single Rh atom adsorbed on monolayer MoTe2
functional: r2SCAN+rVV10
distance to the nearest Te atom (at the easiest hop's saddle): 2.52 Å
height above the clean surface's outermost atom (at the easiest hop's saddle): 1.81 Å
Bader charge (at the easiest hop's saddle): -0.11 e
magnitude of its Hirshfeld spin moment (at the easiest hop's saddle): 0.74 μB